With r2SCAN on r2SCAN+rVV10 geometries, we obtain for a surface Si atom (bonded to 3 N, and to O of the adsorbate; 0.2 Å above the adsorbate-free surface's top heavy atom) beside intact adsorbed H2O on β-Si₃N₄ (101̄0) surface without adsorbates (adsorbate coverage of 0.76 per nm²) a Bader atomic charge q(Si) in the electronic ground state of 3.10 e and a final-state partial charge on Si from Bader analysis, including the charge of the core hole of 3.11 e. Calculations on the Fᵢ-Sc_Si associate in 4H-CSi (4H polytype, -2 charge state, Si site with 4 C neighbors at 1.88–1.89 Å) with r²SCAN yield a q_Bader(Si) averaged over 2 atoms 3.1 Å from the defect center of 2.74 e, a q_Bader(C) averaged over 2 atoms 3.3 Å from the defect center of -2.71 e and a q_Bader(Si) averaged over 2 atoms 3.4 Å from the defect center of 2.76 e.